HSE06 hybrid DFT gives an O vacancy near the interface of Al2O3 on Ge(001) (1.4 Å into the amorphous Al2O3 from interface 1, the upper (001) face of Ge against Al2O3, at a site bonded to 1 Al + 1 Ge, Fermi level at the VBM of Ge, against O2 molecules) (remark: one site in one model; includes a wider rearrangement of the stack; not checked against measurements) a formation energy (charge 0) of 2.35 eV.
r2SCAN on HSE06 geometries predicts that a vacant N site in AlN (aluminum nitride) (charge -2, spin 1/2, about Cs symmetry, nucleus: Al with 3 N at 2.02 to 2.04 Å, with the most spin) (remark: the isotropic part lacks core polarization) has an isotropic ²⁷Al hyperfine coupling a of -12.2 MHz and an axial ²⁷Al hyperfine coupling b (A∥ = a + 2b) of -20.4 MHz.
ωB97M-V/SMD//B3LYP-D4 with no outer waters gives the aqueous conversion of [Zn(S2O3)(H2O)5] (octahedral, singlet, ligand bound by 1 S) to [Zn(S2O3)(H2O)4] (trigonal bipyramidal, singlet, ligand bound by 1 S) (balanced by liquid water; ligand, in any protonation state: thiosulfate) (remark: not checked against measurements) a standard Gibbs energy change at 25 °C of 0.8 kJ/mol.
r2SCAN-D4//ωB97X-D3(BJ) predicts that the gas-phase dissociation Ir(C5Me5)(C2H4)2 → Ir(C5Me5)(C2H4) + C2H4 (remark: not checked against measurements) has a bond dissociation energy at 0 K of 2.09 eV.
r2SCAN meta-GGA gives an O atom (bonded to 2 In and 2 Ga; 3.42 Å from the defect) at an O vacancy (charge +2; the missing O was bonded to 3 In and 1 Ga; nearest metals Ga at 2.1 Å, In at 2.5 Å, In at 2.5 Å, In at 2.6 Å and Zn at 2.8 Å) in amorphous In-Ga-Zn oxide (In:Ga:Zn = 4:1:1) (remark: not checked against measurements; a learned potential made the glass; without the cell's charged background, about 0.2 eV higher per unit of positive charge; with the core hole its sign may differ) an initial-state O 1s binding-energy shift (relative to its element's mean in the defect-free film) of 0.56 eV and an initial-state O 1s binding-energy shift (relative to the same atom without the defect) of 0.21 eV.
HSE06 hybrid DFT predicts that a C atom occupying an O lattice site adjacent to a vacant O site in c-indium(III) oxide (charge +1, spin 1/2, about C1 symmetry, nucleus: In with 1 C at 2.11 Å and 4 O at 2.11 to 2.26 Å, 2.11 Å from the atom with the most spin) (remark: this charge is never the stable one; the isotropic part lacks core polarization) has a principal ¹¹⁵In hyperfine value (smallest in size) of -313 MHz, a principal ¹¹⁵In hyperfine value (middle in size) of -323 MHz and a principal ¹¹⁵In hyperfine value (largest in size) of -331 MHz.
r2SCAN on r2SCAN+rVV10 geometries predicts that a C atom (bonded to H, 2 C and Mn; C-C 1.41 to 1.43 Å, C-Mn 2.14 Å; one of 2 alike) of gaseous tricarbonyl(methylcyclopentadienyl)manganese (Mn(MeCp)(CO)3) (isolated gas-phase molecule) has a Bader charge of C (ground state) of -0.13 e and a Bader charge of C (with the core hole, counting its charge) of -1.22 e.
LDA on r2SCAN+rVV10 geometries predicts that a vacuum-separated Hf0.5Zr0.5O2 (101) slab containing 8 cation planes and constructed from the non-centrosymmetric orthorhombic structure (space group Pca2_1) (P ∥ c, alternating Hf/Zr planes, 3 H2O(ads)/37 Å² on each face) (remark: the same calculation in r2SCAN+rVV10 missed its lab check; includes the effect of the field from its faces' net charge; it may have no barrier to the lower form; only metastable) has an energy change from the bare film (per H2O taken up, negative if favorable) of -1.777 eV.